Calculated properties

Formula, System, Method, Remark, Result
V_O + N near the interface of amorphous Al₂O₃ on single-layer WSe₂, "z = 1.7 Å into amorphous Al₂O₃, with z = 0 at interface 1", HSE06+D3(BJ), one site in one model; not checked against measurements, "energy gain on capture of a free N atom (positive if bound) without change of the charge state +1 4.53 eV; energy gain on capture of a free N atom (positive if bound) without change of the charge state 0 4.77 eV; passivation energy relative to a free N atom (positive for binding), mid-gap Fermi level of monolayer WSe₂ 5.89 eV; binding energy relative to a free N atom, positive if bound, Fermi level at the conduction-band bottom of 1L WSe₂ 6.77 eV"
O vacancy with added N near the amorphous SiO₂/amorphous InGaZnO₄ interface (model 2), "z = 1.2 Å into amorphous InGaZnO₄, with z = 0 at interface 1", DFT (r2SCAN), one site in one model; the defect moves or rebonds away from this site; a nearby site is lower; a lower state of another sort isn't counted; a lower structure may be missing; includes a wider rearrangement of the stack; an unsure charge correction; not checked against measurements, "nitrogen binding energy (positive when bound, relative to the free atom) for EF at the top of the valence band of amorphous InGaZnO₄ 5.88 eV"
N-decorated O vacancy near the interface of amorphous Al₂O₃ on amorphous InGa₃Zn₂O₈, "z = 1.2 Å into amorphous Al₂O₃, with z = 0 at interface 1", hybrid DFT (HSE06), one site in one model; a nearby site is lower; a lower state of another sort isn't counted; includes a wider rearrangement of the stack; a lower structure may be missing; the passivant doesn't stay bonded at the defect; not checked against measurements, "nitrogen binding energy (positive when bound, relative to the free atom) for EF at the top of the valence band of amorphous InGa₃Zn₂O₈ 6.49 eV"
O vacancy–N complex near the amorphous Al₂O₃/bixbyite In₂O₃(001) interface, "distance to interface 1: 2.4 Å, bixbyite In₂O₃ side", hybrid DFT (HSE06), one site in one model; the defect moves or rebonds away from this site; includes a wider rearrangement of the stack; an unsure charge correction; not checked against measurements, "N binding energy Eb (free-atom reference, positive if bound, EF at bixbyite In₂O₃ midgap) 3.06 eV"
regular Si-Si bond with added N near the interface of SiO₂ on Si₀.₅Ge₀.₅(001) strained to Si, "1.6 Å deep in Si₀.₅Ge₀.₅, measured from interface 1", DFT (r2SCAN), one site in one model; its rebonding leaves an atom further out short of a bond; not checked against measurements, energy gain on capture of a free N atom (positive if bound) without change of the charge state 0 5.99 eV; binding energy with respect to free atomic nitrogen for a Fermi level at the Si₀.₅Ge₀.₅ conduction-band edge (positive means favourable) 6.38 eV
an O vacancy with added N near the interface of amorphous HfO2 on amorphous SiO2, 0.8 Å into the amorphous SiO2 from interface 1, DFT (r2SCAN), one site in one model; a nearby site is lower; a lower state of another sort isn't counted; not checked against measurements, "nitrogen binding energy (positive when bound, relative to the free atom) for EF at the top of the valence band of amorphous HfO₂ 2.86 eV"
N-decorated O vacancy near the interface of amorphous ZrO₂ on amorphous SiO₂, "z = 0.3 Å into amorphous ZrO₂, with z = 0 at interface 1", hybrid DFT (HSE06), one site in one model; a lower structure may be missing; not checked against measurements, "Eb(N) at EF = midgap of a-ZrO₂ (vs. free N atom, Eb > 0 means bound) 4.14 eV"
N-decorated O vacancy near the interface of amorphous La₂O₃ on amorphous SiO₂, "z = 1.8 Å into amorphous La₂O₃, with z = 0 at interface 1", DFT (r2SCAN), one site in one model; the defect moves or rebonds away from this site; a lower structure may be missing; not checked against measurements, "Eb(N) at EF = midgap of a-La₂O₃ (vs. free N atom, Eb > 0 means bound) 2.99 eV"
(V_O + N) complex near the interface of La-doped HfO₂/SiO₂ on Si(001), 0.2 Å into amorphous HfO₂ from interface 2 = first SiO₂/HfO₂ boundary, HISS, one site in one model; not checked against measurements, energy gain on capture of a free N atom (positive if bound) without change of the charge state +1 2.40 eV; energy gain on capture of a free N atom (positive if bound) without change of the charge state 0 5.17 eV
V_S + N near the interface of amorphous HfO₂ on single-layer WS₂, "located in the single layer of WS₂, 1.5 Å off interface #1", HISS, one site in one model; not checked against measurements, "energy gain on capture of a free N atom (positive if bound) without change of the charge state 0 5.80 eV; energy gain on capture of a free N atom (positive if bound) without change of the charge state -1 6.67 eV; Eb (>0 bound, free N atom reference) with EF at the VBM of ML WS₂ 5.80 eV; passivation energy relative to a free N atom (positive for binding), mid-gap Fermi level of monolayer WS₂ 6.27 eV; binding energy relative to a free N atom, positive if bound, Fermi level at the conduction-band bottom of 1L WS₂ 6.67 eV"